DFT results

crystal, space group, case, theory, remark, lowest plasmon excitation energy (polarization-averaged or polarized along the best-conducting direction) [eV]
KPt6B4, "P-3m1, No. 164", -, "r²SCAN, for the best-conducting or the mean polarisation", -, 15.72
UTc3C, "Pm-3m, No. 221", "wavelength: 633, thickness: 10", "PBEsol, for the best-conducting or the mean polarisation", above a zero of ε1 at 0.40 eV that is too damped to count, 12.59
LaRh3Ga2, "P6/mmm, No. 191", "wavelength: 633, thickness: 10", "r²SCAN+rVV10, for the best-conducting or the mean polarisation", -, 7.51
CaZnGa, "P-6m2, No. 187", "wavelength: 350, thickness: 10", "PBEsol, for the best-conducting or the mean polarisation", above a zero of ε1 at 2.48 eV that is too damped to count, 12.03